Computed values

## MoTl6O12 [R-3]
r2SCAN meta-GGA results
lowest optical phonon at the zone centre (negative if imaginary): -82.51 cm⁻¹

## Tl2CaCl4 [C2/m]
r2SCAN meta-GGA results
lowest optical phonon at the zone centre (negative if imaginary): 24.69 cm⁻¹
mean electronic relative permittivity: 3.436
long-wavelength refractive index (mean over directions): 1.854

## CuSi2P3 [Imm2]
DFT (PBEsol) results
lowest optical phonon at the zone centre (negative if imaginary): 83.24 cm⁻¹
mean lattice thermal conductivity at 300 K: 26.57 W/(m K)
mean lattice thermal conductivity at 300 K with a single isotope of each element: 26.97 W/(m K)

## Zn6MgTe7 [R3m]
DFT (PBEsol) results
lowest optical phonon at the zone centre (negative if imaginary): 20.26 cm⁻¹

## Al4Pt5Hf [P4/mmm]
SevenNet-0 (machine-learned potential) results
lowest optical phonon at the zone centre (negative if imaginary): 16.78 cm⁻¹

## In2Mg3O6 [R3m]
SevenNet-l3i5 (machine-learned potential) results
lowest optical phonon at the zone centre (negative if imaginary): 56.76 cm⁻¹

## Ni2Co [I4/mmm]
r2SCAN meta-GGA results
lowest optical phonon at the zone centre (negative if imaginary): 184.1 cm⁻¹

## InZnRh2 [P4/mmm]
PET-MAD-S 1.6 (machine-learned potential) results
lowest optical phonon at the zone centre (negative if imaginary): 130.4 cm⁻¹

## VTaGe [P4/nmm]
DFT (PBEsol) results
lowest optical phonon at the zone centre (negative if imaginary): 85.28 cm⁻¹

## TiCdSeO6 [P312], with the lattice vectors of CdTiTeO6
DFT (PBEsol) results
lowest optical phonon at the zone centre (negative if imaginary): 68.63 cm⁻¹

## Pt3W [Pm-3m]
HISS results
lowest optical phonon at the zone centre (negative if imaginary): 99.91 cm⁻¹

## Zn2SeTe [Pmc21]
PET-OMat-S (machine-learned potential) results
lowest optical phonon at the zone centre (negative if imaginary): 42.46 cm⁻¹